Simulation summary

r2SCAN predicts that W2VMoC4 [No. 160] (on the lattice of Ti2VMoC4) has an average nearest-neighbor distance of 2.130 Å and an average of the 6 shortest interatomic distances from the W site of 2.157 Å. r2SCAN predicts that Co4AlGa2Ge [Pmmm] has an average nearest-neighbor distance of 2.436 Å, a lattice parameter a of 2.867 Å, a b-axis length of 4.023 Å, a cell length c of 8.063 Å and an average distance between Ga and its 14 nearest neighbours of 2.637 Å. r2SCAN predicts that InB3N4 [P-43m] (+2% biaxial strain in the (111) plane, other dimensions held) has an average nearest-neighbor distance of 1.705 Å, a shortest In–neighbor distance in the first coordination shell of 1.989 Å and a longest center-to-vertex distance in the In coordination polyhedron of 1.992 Å. HSE06 predicts that Pb5SnS6 [No. 164] (on the lattice of Pb5SnSe6) has an average nearest-neighbor distance of 3.068 Å and an average of the 6 shortest interatomic distances from the S site of 3.074 Å. r2SCAN predicts that Rb2TlPO4 [No. 44] (on the lattice of K2TlPO4) has an average nearest-neighbor distance of 1.938 Å and an average of the 7 shortest interatomic distances from the Rb site of 2.884 Å. r2SCAN gives LaFe2Ge2 [No. 139] (+1.6% uniaxial strain along [100], other dimensions held) an average nearest-neighbor distance of 2.510 Å, a shortest Fe–neighbor distance in the first coordination shell of 2.326 Å and a longest center-to-vertex distance in the Fe coordination polyhedron of 2.340 Å. r2SCAN gives Zr3AlC [No. 221] (on the lattice of Ti3AlC) an average nearest-neighbor distance of 2.258 Å and an average of the 2 shortest interatomic distances from the Zr site of 2.085 Å. r2SCAN gives Sn4AsSbBr2 [No. 10] (on the lattice of Pb4AsSbBr2) an average nearest-neighbor distance of 3.078 Å and an average of the 6 shortest interatomic distances from the Sn site of 3.201 Å. PBEsol predicts that SrPbF6 [R-3] has an average nearest-neighbor distance of 2.117 Å and an average of the 6 shortest interatomic distances from the Pb site of 2.077 Å. r2SCAN predicts that CdZn3Se3Te [No. 160] (on the lattice of MgZn3Se3Te) has an average nearest-neighbor distance of 2.473 Å and an average of the 4 shortest interatomic distances from the Cd site of 2.649 Å. r2SCAN predicts that ScRhZn2 [No. 139] (on the lattice of ScRhCu2) has an average nearest-neighbor distance of 2.599 Å and an average of the 12 shortest interatomic distances from the Zn site of 2.708 Å. r2SCAN gives wurtzite ZnO [P63mc] (+4.5% shear strain between [0001] and [1-100]) an average nearest-neighbor distance of 1.975 Å, a shortest Zn–neighbor distance in the first coordination shell of 1.974 Å and a longest center-to-vertex distance in the Zn coordination polyhedron of 1.982 Å.